a collision-limit estimate on r²SCAN-D4//PBE0-D3(BJ) run on gas-phase reaction AlMe(OMe)2 → Al(OMe)2 + Me (remark: not checked against measurements) finished: log10 of an upper bound on the high-pressure rate constant in s⁻¹ (200 °C) = -18.1, log10 of an upper bound on the high-pressure rate constant in s⁻¹ (300 °C) = -11.8, log10 of an upper bound on the high-pressure rate constant in s⁻¹ (400 °C) = -7.4
HSE06 on r²SCAN+rVV10 geometries run on t-ZrO₂ (001) slab in vacuum (P42/nmc, 3 cation layers), pristine surface, indexed using lattice parameters 3.6, 3.6 and 5.2 Å (remark: not checked against measurements; the k-mesh can miss a band edge) finished: ionisation energy (mean of both faces) = 8.33 eV, electron affinity (mean of both faces) = 3.25 eV, computed band gap (counting any surface states) = 5.08 eV
transition-state theory on ωB97M-V//r²SCAN+rVV10 run on Si(100) (2×1) reconstructed surface with every dimer atom capped by one H, reaction SiCl4 → SiCl3* + Cl* (opening one of the surface's Si-Si bonds), 10 Pa gas pressure, 1.18 nm² cell (remark: r2SCAN+rVV10 missed its lab check on sticking probabilities; other bonds change too; with estimated vibrations) finished: log10 of the rate constant of the reaction from the adsorbed state in s⁻¹ (250 °C) = -10.5
dielectric-dependent range-separated hybrid r²SCAN run on N_S in free-standing monolayer penta-PdS₂ finished: most stable charge with Fermi level in mid gap = 0.00 e, highest stable charge = 1 e, lowest stable charge = -1 e
optB88-vdW//r²SCAN+rVV10 run on amorphous Si3N4 with 4.3 NH2 and 4.3 NH per nm², carrying the product of Mo(CO)6 → Mo(CO)5* + CO, reaction Mo(CO)5* + H2 → Mo(CO)4(H2)* + CO, 1.16 nm² surface unit cell (remark: not checked against measurements; its edge-sharing tetrahedra may be unusually reactive; one patch of a glass that a learned potential made; the slab has a lower form) finished: reaction energy (from the separated reactants to the adsorbed products) = 0.85 eV, reaction energy (from the separated reactants to the separated products) = 1.14 eV, desorption energy of the gaseous product = 0.28 eV
HSE06 (partly with r²SCAN force constants) + T-matrix and Boltzmann transport run on InAs, Ta dopant on an In site, net charge +2 per defect, number density 1 x 10^20/cm^3, scattering by free charge carriers excluded (remark: the same calculation in r2SCAN missed its lab check on dopants that give free carriers; the defect's scattering is probably a little low; the change in the bonds probably reaches beyond the atoms calculated; from a small supercell, whose images affect the defect strongly) finished: lattice thermal conductivity at 200 K = 19.1 W/(m K), lattice thermal conductivity at 400 K = 11.2 W/(m K), lattice thermal conductivity at 600 K = 7.88 W/(m K)
ωB97X-D3(BJ) run on gaseous iPr-fmd⁺, singlet, rearranged, cation of: the neutral radical of the N,N'-diisopropylformamidinato ligand finished: zero-point energy = 5.916 eV
r²SCAN with HSE06 band edges run on monoclinic HfO₂, Al interstitial defect, dopant-favourable growth limit, μ_Al − μ_Al(elemental) = -0.35 eV (remark: a lower state may be missing; an unsure finite-size correction; not checked against measurements) finished: formation energy with Fermi level at valence band top (charge +3) = -8.56 eV, formation energy with Fermi level in mid gap = -0.03 eV
PBE0-D3(BJ)//ωB97X-D3(BJ) run on gas-phase reaction e + Mg(SiH₃)Cl → Mg(SiH₃) + Cl⁺ + 2e (remark: not checked against measurements) finished: thermochemical threshold energy at 0 K = 17.69 eV
ωB97X-D3(BJ) run on Ni(CH₂CHCH₂)₂ + Si₂H₆ → Ni(CH₂CHCH₂)(SiH₃) + SiH₃CH₂CHCH₂ silylation transition state in the gas phase, reaction path with spin multiplicity 1 finished: magnitude of the imaginary frequency = 161 cm-1, Ni-Si distance (additional bond between the two reactants) = 2.36 Å, Ni-Si Mayer bond order (additional bond between the two reactants) = 0.45, C-Si distance (additional bond between the two reactants) = 2.54 Å, C-Si Mayer bond order (additional bond between the two reactants) = 0.32, total Hirshfeld charge on the first reactant's atoms = 0.11 e
harmonic transition-state theory on optB88-vdW//rev-vdW-DF2 run on bond scission in adsorbed CH₃CH₂C yielding CH₃CHC* + H* on the Ni/Si termination of NiSi(010) (Miller indices for b < a < c) (remark: the same calculation in rev-vdW-DF2 missed its lab check on barriers) finished: log10 of the forward rate constant in s⁻¹ (200 °C) = 7.0, log10 of the forward rate constant in s⁻¹ (300 °C) = 8.0, log10 of the forward rate constant in s⁻¹ (400 °C) = 8.7, log10 of the backward rate constant in s⁻¹ (300 °C, per site at unit coverages) = 5.8
PBEsol (partly with r²SCAN force constants) + T-matrix run on 3C-SiC (F4̄3m), Hf dopant on a Si site, electrically neutral (remark: not checked against measurements; from a small supercell, whose images affect the defect strongly) finished: resonant phonon-scattering frequency = 3.5 THz
HISS run on an O vacancy near the interface of amorphous Al2O3 on amorphous In3GaZn2O8, 2.6 Å into the amorphous In3GaZn2O8 from interface 1 (remark: one site in one model; the glass itself may hold the carrier; the defect moves or rebonds away from this site; a lower structure may be missing; the same calculation in HSE06 missed its lab check) finished: transition level above valence band of amorphous In3GaZn2O8 (+2/0) = 2.68 eV
rev-vdW-DF2 run on reaction H2* + F* → HF* + H* on Mo(110) precovered with 8.0 O per nm², 1.12 nm² surface supercell (remark: this method missed its lab check on clean surfaces' barriers; it binds differently on the clean surface; the clean surface's value is doubtful) finished: energy of the transition state less that on the clean surface, both relative to the gas = 0.63 eV
DFT-HSE06 run on cubic Y₂O₃, oxygen divacancy, charge +1, spin 1/2, about C2 symmetry, nucleus: Y with 4 O at 2.23 to 2.24 Å, with the most spin (remark: hardly checked against measurements for such a metal; the orbital term is left out, and may be large; the isotropic part lacks core polarization) finished: principal ⁸⁹Y hyperfine value (smallest in size) = 4.35 MHz, principal ⁸⁹Y hyperfine value (middle in size) = 22.1 MHz, principal ⁸⁹Y hyperfine value (largest in size) = 24.2 MHz
ωB97M-V/SMD//B3LYP-D4 run on F⁻ attack on a GeH(OH)₂-SiH₃ cluster representing SiGe with Ge–Si bond rupture in aqueous medium, 3 extra explicit H2O, [etchant] = 1 M, associative pathway (remark: this method missed its lab check) finished: Gibbs energy of the product complex relative to the separated reactants (25 °C) = -2.7 kJ/mol
DFT-PBEsol run on Σ15 (5-12)[11-2] symmetric tilt grain boundary in fluorite CoSi2 (remark: not checked against measurements; may include another fault beside the boundary; a lower structure may exist) finished: grain boundary energy = 1.346 J/m²
r²SCAN+rVV10 run on free-standing (110) slab of polar orthorhombic (Pca21) Hf₀.₅Zr₀.₅O₂ with 8 cation layers, polarization along the c axis, alternating Hf/Zr layers, bare surfaces (remark: not checked against measurements) finished: polar displacement in the film's middle as a share of the bulk's (along the bulk's direction) = 97 %, polar displacement of the cations relative to the anions in the film's middle (in-plane magnitude) = 0.281 Å, polar displacement of the cations relative to the anions in the film's middle (out-of-plane magnitude) = 0.000 Å
harmonic transition-state theory on RPBE//rev-vdW-DF2 run on splitting of chemisorbed SiFI₃ into adsorbed SiFI₂ and an iodine adatom on Si-terminated TaSi₂(101̄2) (remark: the surface itself rearranges) finished: log10 of the backward rate constant in s⁻¹ (300 °C, per site at unit coverages) = 0.8
r²SCAN on PBEsol geometries run on cubic HfN (Fm3̄m), randomly placed Ta atoms on Hf sites, 6% of Hf sites, equivalent to 2.9 per 100 total lattice sites finished: rough share of the projected density of states at the Fermi level (on Hf) = 74 %, rough share of the projected density of states at the Fermi level (on N) = 17 %, rough share of the projected density of states at the Fermi level (on Ta) = 9 %
r²SCAN+rVV10 on r²SCAN geometries run on cubic Cu (Fm3̄m), cleavage through a sheet of Pb on Cu sites in the (111) plane, 4.52 Pb atoms/nm² (1 per 4 primitive surface cells), charge-neutral supercell, cleaved between atomic layers 2.06 Å apart (remark: the same calculation in r2SCAN missed its lab check) finished: change in the relaxed work of separation per Pb atom (its segregation energy from the crystal to the new surface, negative if it embrittles) = -2.59 eV, relative change in the relaxed work of separation (from the pure crystal's) = -50.4 %
r²SCAN+SOC + Boltzmann transport with a constant mean free path run on orthorhombic IrIn₂ (Fddd), crystal structure from r²SCAN, cell edges a, b, c in order of increasing length (remark: the same calculation in r2SCAN missed its lab check) finished: ordinary weak-field Hall coefficient at 295 K (negative if electron-like) (field along a) = -0.427 ×10⁻¹⁰ m³/C, ordinary weak-field Hall coefficient at 295 K (negative if electron-like) (field along b) = 2.98 ×10⁻¹⁰ m³/C, ordinary weak-field Hall coefficient at 295 K (negative if electron-like) (field along c) = 0.590 ×10⁻¹⁰ m³/C, ordinary weak-field Hall coefficient at 295 K (negative if electron-like) (averaged over directions) = 1.05 ×10⁻¹⁰ m³/C
r²SCAN+rVV10//rev-vdW-DF2 run on orthorhombic Rh₂Si (102) surface (Pnma), outer planes as cut: Rh/Si/Si2/Si at depths of 0.0/0.2/0.4/0.6 Å, axes: 5.5 × 3.9 × 7.4 Å (remark: not checked against measurements) finished: work function = 4.94 eV
HSE06 on r²SCAN geometries run on amorphous In-Ga-Zn-O (In:Ga:Zn = 1:1:2), In atom (bonded to 6 O; to 5 O without the defect; 2.53 Å from the defect) at interstitial H (charge -1; as a hydroxyl; nearest metals Zn at 2.3 Å, Zn at 2.4 Å, In at 2.5 Å, Ga at 2.6 Å and Ga at 2.8 Å) (remark: such values missed their lab check, which had only other elements; a learned potential made the glass; it may ionize in a larger cell; metals trap two of the electrons, and in HSE06 such forms are almost never as stable as charge +1) finished: quadrupole coupling C_Q of ¹¹⁵In = -231 MHz
HSE06 on r²SCAN geometries run on amorphous Ga-Zn oxide (Ga:Zn = 1:2), H atom (neighbours Zn at 1.60 Å (which has 3 O), Zn at 1.76 Å (3 O); nearest O at 2.60 and 2.72 Å) at interstitial H (charge -1; as H on metal; nearest metals Zn at 1.6 Å, Zn at 1.8 Å, Zn at 2.8 Å, Zn at 3.2 Å and Ga at 3.3 Å) (remark: such values missed their lab check, which had only other elements; a learned potential made the glass; usually not the lowest form at this charge; includes a lasting rearrangement of the glass) finished: quadrupole coupling C_Q of ²H = 0.059 MHz, field-gradient asymmetry η = 0.56
scalar-relativistic r²SCAN run on isolated N⁰–Tl⁰ atom pair, spin-polarized (unrestricted), lowest state found finished: expectation value of S² (1.1 Å apart) = 0.00, expectation value of S² (1.2 Å apart) = 0.00, expectation value of S² (1.3 Å apart) = 0.00, expectation value of S² (1.4 Å apart) = 0.00, expectation value of S² (1.5 Å apart) = 0.00, expectation value of S² (1.6 Å apart) = 0.00
scalar-relativistic r²SCAN run on isolated Sn⁰–Te⁰ atom pair, head-on impact, CM-frame energies, lowest electronic state obtained (remark: not checked against measurements) finished: distance of closest approach (at 1000 eV) = 0.736 Å, distance of closest approach (at 3000 eV) = 0.530 Å
LAK on r²SCAN geometries run on amorphous In-Ga-Zn oxide (In:Ga:Zn = 3:1:1), In atom (bonded to 6 O at 2.12 to 2.33 Å), defect-free, quenched sample 1 (remark: such values missed their lab check, which had only other elements; a learned potential made the glass) finished: quadrupole coupling C_Q of ¹¹⁵In = 118 MHz
r²SCAN ΔSCF on r²SCAN+rVV10 geometries run on amorphous Al₂O₃ surface with OH at an areal density of 7.2 nm⁻², surface O atom (bonded to 2 Al, and to O of the adsorbate; 3.3 Å below the adsorbate-free surface's top heavy atom) beside adsorbed atomic O, at a coverage of 0.90/nm² (remark: one small patch, and a learned potential made the glass; the surface is metastable, as it has a lower form; at best metastable, as a reacted form is lower; a bond of the surface opens; less sure, as electrons probably drifted into a level that the hole pulls down) finished: core-level O 1s binding energy (from the vacuum level of the adsorbate-free surface, calibrated to one measured line) = 537.96 eV, core-level O 1s binding-energy shift (relative to the substrate's own line) = 1.93 eV, final-state (screening) part of the O 1s shift (relative to the substrate's own line) = -0.12 eV
PBE0-D3(BJ)//ωB97X-D3(BJ) run on gas-phase dimer dissociation [CuH]2 → 2 CuH (remark: not checked against measurements) finished: bond dissociation energy at 0 K = 1.25 eV
r²SCAN+rVV10 run on antipolar orthorhombic (Pbca) Hf₀.₅Zr₀.₅O₂ doped with 6.25 cat.% Ti, -2% biaxial strain relative to the polar phase's (001) plane, lowest-energy orientation for this phase, one Hf₁₅Zr₁₅Ti₂O₆₄ SQS cell finished: volume per cation site = 33.01 Å³, mean in-plane stress (positive if tensile) = 0.9 GPa
ωB97M-V//PBE0-D3(BJ) run on the gas-phase reaction [AlMeCl2]2 → 2 AlMeCl2 finished: dissociation enthalpy at 298 K = 128.0 kJ/mol, Gibbs energy of reaction at 298 K and 1 bar = 76 kJ/mol, Gibbs energy of reaction at 500 K and 1 bar = 39 kJ/mol, Gibbs energy of reaction at 700 K and 1 bar = 4 kJ/mol